When a (1 1 0)-oriented MgVO3 surface (No. 63) (film 4.7 angstroms in thickness) is calculated with PBEsol, the surface energy per unit area is 1.19 J m-2. We ran MACE-MPA-0 (machine-learned potential) on a (11-20)-oriented BaZn2Al surface (No. 160) (film 4.3 angstroms in thickness) and found that its surface energy per unit area is 0.62 J m-2.